Formula  Space group  Case  Theory  Result
Ca2TiTaO6  C2/m  -  r²SCAN+U and HSE06  highest polar longitudinal optical phonon frequency 782 cm⁻¹
K4CdAs2  R-3m  n-type conduction  HSE06+SOC  600 K Seebeck coefficient when doped to 1e+18 carriers per cubic centimeter -409 μV K⁻¹; 600 K Seebeck coefficient when doped to 1e+19 carriers per cubic centimeter -219 μV K⁻¹; 600 K Seebeck coefficient when doped to 1e+20 carriers per cubic centimeter -74 μV K⁻¹